{"formula": "4H-SiC", "case": "complex of Mg at the Si position and a C-on-Si antisite, 4H polytype, charge 0, spin 1, on the hexagonal site of Si and the quasi-cubic site of Si, about C1 symmetry, nucleus: Si with 4 C at 1.82 to 1.89 Å, 1.86 Å from the atom with the most spin", "xc": "r2SCAN on HSE06 geometries", "remark": "the ground state is unsure; the isotropic part lacks core polarization", "²⁹Si Fermi contact term [MHz]": 21.3, "anisotropic HF interaction constant b for ²⁹Si (defined by A∥ = a + 2b) [MHz]": 0.32}
{"formula": "diamond cubic Si", "sg": "Fd-3m", "case": "Au on Si's site next to interstitial Na, charge -1, spin 1/2, about C1 symmetry, nucleus: Si with 3 Si at 2.32 to 2.40 Å, 1 Au at 2.46 Å and 1 Na at 2.76 Å, 3.85 Å from the atom with the most spin", "xc": "PBEsol on HSE06 geometries", "remark": "rough, as it's sensitive to the k-mesh; the isotropic part lacks core polarization", "²⁹Si Fermi contact term [MHz]": -25.7, "anisotropic HF interaction constant b for ²⁹Si (defined by A∥ = a + 2b) [MHz]": -7.52}
{"formula": "beta-Si3N4", "sg": "P63/m", "case": "interstitial Ir, charge +2, spin 1/2, about Ci symmetry, nucleus: Si with 4 N at 1.71 to 1.76 Å, 3.51 Å from the atom with the most spin, mean of 2 alike", "xc": "DD-PBE0 on HSE06 geometries", "remark": "the isotropic part lacks core polarization", "²⁹Si Fermi contact term [MHz]": 4.17, "anisotropic HF interaction constant b for ²⁹Si (defined by A∥ = a + 2b) [MHz]": -0.43}